Crystal & System & Method & Remark & Intensity-weighted mean harmonic frequency [1/cm] \\
\hline
β-Si$_{3}$N$_{4}$(0001) surface terminated with 6.0 OH and 6.0 NH per nm² & band of the torsion of CH3 bonded to N (mixed with the skeletal bend at Hf bonded to three N and O; 3 modes per cell) at the reacting site after the step O-H* + Hf(NMe2)4 → O-Hf(NMe2)3* + HNMe2, slab model with a cell area of 1.5 nm² & GGA-PBEsol & such values missed their lab check in r2SCAN+rVV10; the product may have lower forms; less sure, as it couples to atoms that were held & 303 \\